At the DFT (PBEsol) level, fluorite-type PtAl2 (-1% (001) biaxial strain) shows a volumetric mass density of 8.126 g cm⁻³, a mean nearest-neighbor separation of 2.548 angstrom, a minimum first-shell distance around Pt of 2.548 angstrom, a longest Pt–neighbour distance in the first coordination sphere of 2.548 angstrom and a strain along the (001) plane normal of 1.338 %. Experiment gives unstrained PtAl2 (Fm-3m) a density of 7.963 g/cm³ (X-ray).
According to PBE+D3(BJ), ordered MoS0.5Se1.5 [P-3m1, #164] has a volumetric mass density of 6.678 g cm⁻³, a mean nearest-neighbor separation of 2.486 angstrom, a lattice parameter a of 3.244 angstrom, a lattice constant c of 25.14 angstrom and an average Mo-site bond length (6 nearest neighbors) of 2.496 angstrom.
At the DFT (PBEsol) level, ordered Zr0.5Hf0.5Si [Pm, #6] shows a volumetric mass density of 7.961 g cm⁻³, a mean nearest-neighbor separation of 2.579 angstrom, a lattice parameter a of 5.239 angstrom, a b of 3.769 angstrom, a lattice constant c of 13.77 angstrom and a conventional unit cell angle β of 90.09 deg.
At the DFT (PBE) level, Sr2ZrPbO6 [P4/mmm, #123] shows a volumetric mass density of 6.285 g cm⁻³, a mean nearest-neighbor separation of 2.268 angstrom, a lattice parameter a of 4.230 angstrom, a lattice constant c of 8.413 angstrom and an average Zr-site bond length (6 nearest neighbors) of 2.095 angstrom.
According to DFT (PBEsol), In6AsPO8 [P23, #195] has a volumetric mass density of 5.457 g cm⁻³, a mean nearest-neighbor separation of 1.998 angstrom, a lattice parameter a of 6.548 angstrom and an average In-site bond length (4 nearest neighbors) of 2.604 angstrom.
According to DFT (PBE), rock salt InP has a volumetric mass density of 5.701 g cm⁻³, a mean nearest-neighbor separation of 2.769 angstrom, a lattice parameter a of 5.538 angstrom and an average P-site bond length (6 nearest neighbors) of 2.769 angstrom. In experiments on InP (F-43m), the density is 4.8 g/cm³ (given as specific gravity).
According to DFT (PBE), ordered GeS0.6Se0.4 [Imm2, #44] has a volumetric mass density of 4.729 g cm⁻³, a mean nearest-neighbor separation of 2.537 angstrom, a lattice parameter a of 3.923 angstrom, a b of 19.61 angstrom, a lattice constant c of 5.634 angstrom and an average Ge-site bond length (6 nearest neighbors) of 2.798 angstrom.
At the DFT (PBEsol) level, RhCuAl2 [P2/m] shows a volumetric mass density of 6.784 g cm⁻³, a mean nearest-neighbor separation of 2.571 angstrom, a lattice parameter a of 4.273 angstrom, a b of 2.861 angstrom, a lattice constant c of 4.705 angstrom and a conventional unit cell angle β of 110.3 deg.